Simulation summary

crystal & space group & case & method & result \\
\hline
LaYInGa & P4mm & neutral Y vacancy, 32-atom cell & r2SCAN+D3(BJ)-ATM+SOC & density of states within about 0.4 eV of the Fermi energy 0.603 states/eV per atom \\
SbTeBr & P3m1, #156 & - & HSE06+D3 & bulk modulus K 19 GPa \\
La$_{2}$Zn$_{2}$In & P4/mbm, #127 & neutral missing In atom ($\mathrm{v_{In}}$), 30-atom supercell, elemental reference states & PET-OMat-S (machine-learned potential) & energy of formation 1.87 eV \\
AmCl$_{3}$ & P6$_{3}$/m, #176 & (0001) face, 6.2 Å thick & HSE & largest single-site spin moment (m$_{max}$) 6.059 μB \\
Ba3Ni2O6 & I4/mmm & (101) surface, 7.6 Å film & r²SCAN & magnetic moment per atom 0.36 μ_B/atom \\
Sn$_{4}$PbGe$_{3}$Se$_{2}$Te$_{6}$ & Pm, #6 & - & PET-MAD-S 1.6 (machine-learned potential) & Voigt–Reuss–Hill shear modulus 17.83 GPa; VRH-averaged elastic modulus E 44.32 GPa; largest normal-mode wavenumber at the simulation cell's Brillouin-zone center 168.4 cm⁻¹; excess enthalpy over a mechanical mixture of R3m Sn$_{2}$Ge$_{2}$SeTe$_{3}$ and R3m Sn$_{2}$Pb$_{2}$SeTe$_{3}$ 3.435 meV atom⁻¹; ν (Hill average) 0.243; longitudinal acoustic velocity (polycrystalline average) 2.905 km/s \\
La$_{2}$Pd$_{4}$AgSi$_{3}$ & P-4m2, #115 & Al-on-Si substitution ($\mathrm{Al_{Si}}$) (4-fold site), on 1 of 12 sublattice sites & GGA-PBEsol & substitutional energy -0.07 eV \\
Sc$_{3}$Cu & Pnma, #62 & Zn-on-Cu substitution ($\mathrm{Zn_{Cu}}$), on 1 of 8 sublattice sites & HSE & substitutional energy -0.05 eV \\